When Nb$_{3}$Se$_{4}$ (space group P6$_{3}$/m) is calculated with DFT (r2SCAN), the dω_max/dP is 1.8 cm-1/GPa, the Gruneisen parameter of the highest phonon mode is 0.44, the smallest Gruneisen parameter of phonon modes at 50 cm-1 and above is 0.35 and the volumetric elastic modulus is 74 GPa.

When Y$_{2}$HfO$_{5}$ (space group Cmcm) is calculated with DFT (r2SCAN), the dω_max/dP is 6.0 cm-1/GPa, the Gruneisen parameter of the highest phonon mode is 1.29, the smallest Gruneisen parameter of phonon modes at 50 cm-1 and above is -7.8 and the volumetric elastic modulus is 153 GPa.

We ran DFT (r2SCAN) on Zr5Pb3O (space group P63/mcm) and found that its dω_max/dP is 6.8 cm-1/GPa, its Gruneisen parameter of the highest phonon mode is 2.40, its smallest Gruneisen parameter of phonon modes at 50 cm-1 and above is 1.2 and its volumetric elastic modulus is 118 GPa.

When ordered Mg$_{0.5}$Zn$_{0.5}$Se (space group Cm) is calculated with r2SCAN+rVV10, the dω_max/dP is 7.2 cm-1/GPa, the Gruneisen parameter of the highest phonon mode is 1.37, the smallest Gruneisen parameter of phonon modes at 50 cm-1 and above is -1.9 and the volumetric elastic modulus is 59 GPa.

When stillwellite-type LaGeBO$_{5}$ (space group P3$_{1}$) is calculated with DFT (r2SCAN), the dω_max/dP is 4.6 cm-1/GPa, the Gruneisen parameter of the highest phonon mode is 0.59, the smallest Gruneisen parameter of phonon modes at 50 cm-1 and above is -1.9 and the volumetric elastic modulus is 142 GPa.

We ran DFT (r2SCAN) on CaHfV2O8 (space group I-4m2) and found that its dω_max/dP is 5.6 cm-1/GPa, its Gruneisen parameter of the highest phonon mode is 0.90, its smallest Gruneisen parameter of phonon modes at 50 cm-1 and above is -9.7 and its volumetric elastic modulus is 150 GPa.

We ran r2SCAN+rVV10 on BiInTe (space group Pnma) and found that its dω_max/dP is 3.6 cm-1/GPa, its Gruneisen parameter of the highest phonon mode is 0.43, its smallest Gruneisen parameter of phonon modes at 50 cm-1 and above is -0.5 and its volumetric elastic modulus is 21 GPa.

When kesterite Cu2ZnGeS4 (space group I-4) is calculated with DFT (r2SCAN), the dω_max/dP is 6.5 cm-1/GPa, the Gruneisen parameter of the highest phonon mode is 1.46, the smallest Gruneisen parameter of phonon modes at 50 cm-1 and above is -0.2 and the volumetric elastic modulus is 83 GPa.